Formula & Space group & Functional & Result \\
\hline
Sr4ZnCdBi4 & Cm & hybrid DFT (HSE06) & mean distance from Cd to its 4 nearest neighbours 3.006 Å; mean distance from Zn to its 4 nearest neighbours 2.920 Å \\
ordered Cd0.75Hg0.25S0.75Se0.25 & Pm, no. 6 & hybrid DFT (HSE06) & mean distance from Cd to its 4 nearest neighbours 2.575 Å \\
Cd3BeSe2Te2 & Fmm2, no. 42 & DFT (r2SCAN) & mean distance from Cd to its 4 nearest neighbours 2.749 Å \\
ZnCdMgSe3 & P1, no. 1 & DFT (r2SCAN) & mean distance from Cd to its 4 nearest neighbours 2.651 Å \\
ordered Zn0.75Cd0.25Sb2 & P1, no. 1 & hybrid DFT (HSE06) & mean distance from Cd to its 4 nearest neighbours 2.815 Å \\
ZnCdTe2 & Pmn21 & DFT (r2SCAN) & mean distance from Cd to its 4 nearest neighbours 2.829 Å \\
ordered Cd0.5Zn0.5Se0.75Te0.25 & C2, no. 5 & hybrid DFT (HSE06) & mean distance from Cd to its 4 nearest neighbours 2.701 Å \\
ordered Cd0.5Zn0.5S & Cm, no. 8 & DFT (r2SCAN) & mean distance from Cd to its 4 nearest neighbours 2.533 Å \\
BaCdCu2O4 & Cmmm & DFT (r2SCAN) & mean distance from Cd to its 4 nearest neighbours 2.160 Å \\
Mg2ZnCd2O5 & Imm2 & DFT (r2SCAN) & mean distance from Cd to its 4 nearest neighbours 2.192 Å \\
Zn2Cd2MgPbSe6 & Cm, no. 8 & DFT (r2SCAN) & mean distance from Cd to its 4 nearest neighbours 2.660 Å; mean distance from Mg to its 4 nearest neighbours 2.598 Å \\
Zn2CdMg2PbSe6 & Cm, no. 8 & DFT (r2SCAN) & mean distance from Cd to its 4 nearest neighbours 2.672 Å; mean distance from Mg to its 4 nearest neighbours 2.586 Å \\
ordered Zn0.5Cd0.5SiP1.5As0.5 & P1, no. 1 & DFT (r2SCAN) & mean distance from Cd to its 4 nearest neighbours 2.549 Å \\
HgCdZnAsI3 & Pm, no. 6 & DFT (r2SCAN) & mean distance from Cd to its 4 nearest neighbours 2.808 Å; mean distance from Zn to its 4 nearest neighbours 2.646 Å \\
ZnCd3In2P2N8 & P1 & DFT (r2SCAN) & mean distance from Cd to its 4 nearest neighbours 2.235 Å \\
ordered Cd0.25Hg0.75S0.75Te0.25 & Pmn21, no. 31 & DFT (r2SCAN) & mean distance from Cd to its 4 nearest neighbours 2.624 Å \\